Calculated properties

Formula  Case  Theory  Remark  a-axis soft-mode frequency [1/cm]  ω_soft (E ∥ b) [1/cm]  Soft-mode wavenumber along c [1/cm]  Soft-mode share of the a-axis lattice permittivity  Fractional soft-mode contribution to ε_ion along b  Relative contribution of the soft mode to the lattice dielectric constant along c
SrTiO3 perovskite  (111)-oriented film under -3% biaxial strain, space group C2/m, pseudocubic setting with a ≤ b ≤ c  DFT (LDA)  the same calculation in r2SCAN+rVV10 missed its lab check; r2SCAN+rVV10 missed a lab check of how strain shifts anatase's soft mode; omits the quantum motion that keeps real SrTiO3 non-polar  121  121  121  0.54  0.35  0.35
perovskite (SrTiO3)_4 containing 1 substitutional Ba at Sr positions  (001) film clamped to the lattice of LaNiO3, space group Cmm2, pseudocubic axes a ≤ b  r2SCAN+rVV10  this method missed its lab check; for one orientation of the dopants; the cell is polar, so this may be a frozen ferroelectric's response; r2SCAN+rVV10 missed a lab check of how strain shifts anatase's soft mode; omits the quantum motion that keeps real SrTiO3 non-polar  173  84  77  0.13  0.22  0.37
perovskite SrTiO3 supercell of 4 formula units with 1 Ti replaced by Zn and another 2 by Nb  lowest-energy configuration found, zero stress, space group P1, pseudocubic axes with a ≤ b ≤ c  r2SCAN+rVV10  this method missed its lab check; the cell is polar, so this may be a frozen ferroelectric's response; omits the quantum motion that keeps real SrTiO3 non-polar  39  56  187  0.20  0.16  0.32
rutile TiO2 with 1 Be for Ti and 1 O vacancy in 16 formula units  lowest arrangement found, stress-free, space group P1, the ideal rutile cell's axes a ≤ b  DFT (LDA)  the same calculation in r2SCAN+rVV10 missed its lab check; the rutile cell is partly reconstructed; the rutile cell can't hold a distortion that may lower it; the cell is polar, so this may be a frozen ferroelectric's response; undoped rutile TiO2 comes out much too soft  183  189  78  0.39  0.13  0.42
rutile TiO2 with 1 Mg for Ti and 2 interstitial H in 16 formula units  lowest arrangement found, stress-free, space group P-1, the ideal rutile cell's axes a ≤ b  r2SCAN+rVV10  this method missed its lab check; the rutile cell can't hold a distortion that may lower it; functionals disagree on whether it's polar; undoped rutile TiO2 comes out much too soft  142  70  49  0.33  0.24  0.43
BaTiO3 perovskite  film orientation (001), biaxial strain -1%, space group Cm (No. 8), pseudocubic frame with a ≤ b  r2SCAN+rVV10  this method missed its lab check; functionals give different space groups; the cell is polar, so this may be a frozen ferroelectric's response; r2SCAN+rVV10 missed a lab check of how strain shifts anatase's soft mode  139  139  165  0.58  0.62  0.31
anatase polymorph of TiO2 doped substitutionally with 1 Nd (for Ti) and interstitially with 1 H per 8 formula units  lowest-energy configuration found, zero stress, space group P1, axes of the ideal anatase cell with a ≤ b  DFT (LDA)  the same calculation in r2SCAN+rVV10 missed its lab check; the cell is polar, so this may be a frozen ferroelectric's response  131  266  262  0.20  0.16  0.13
anatase TiO2 with 1 Ga for Ti and 1 interstitial H in 8 formula units  lowest arrangement found, stress-free, space group P1, the ideal anatase cell's axes a ≤ b  DFT (LDA)  the same calculation in r2SCAN+rVV10 missed its lab check  257  159  318  0.42  0.14  0.26
anatase TiO2 supercell of 16 formula units with 2 Sc and 1 W substituting for Ti  lowest-energy configuration found, zero stress, space group C2, axes of the ideal anatase cell with a ≤ b  DFT-PBEsol  the same calculation in r2SCAN+rVV10 missed its lab check; functionals give different space groups  38  38  328  0.28  0.28  0.51
superlattice of alternating rutile TiO2 and SiO2 layers in the (110) orientation  2 and 1 cation planes in turn, stress-free, space group Cmmm, the ideal rutile cell's axes a ≤ b  DFT (LDA)  the same calculation in r2SCAN+rVV10 missed its lab check; functionals give different space groups; undoped rutile TiO2 comes out much too soft  179  179  72  0.43  0.43  0.77
rutile TiO2 supercell (8 formula units) with 1 Al and 1 Ta substituting for Ti atoms  most stable candidate in the search, (101) layer of P1 symmetry locked in plane to the SnO2 lattice, rutile prototype axes  DFT-PBEsol  the same calculation in r2SCAN+rVV10 missed its lab check; for one orientation of the dopants; the cell is polar, so this may be a frozen ferroelectric's response; r2SCAN+rVV10 missed a lab check of how strain shifts anatase's soft mode; undoped rutile TiO2 comes out much too soft  49  49  166  0.35  0.38  0.31
rutile TiO2 with 2 Ga for Ti and 1 O vacancy in 8 formula units  lowest arrangement found, (001) film at +2% biaxial strain, space group P1, the ideal rutile cell's axes a ≤ b  r2SCAN+rVV10  this method missed its lab check; the cell is polar, so this may be a frozen ferroelectric's response; r2SCAN+rVV10 missed a lab check of how strain shifts anatase's soft mode; undoped rutile TiO2 comes out much too soft  65  65  147  0.17  0.33  0.27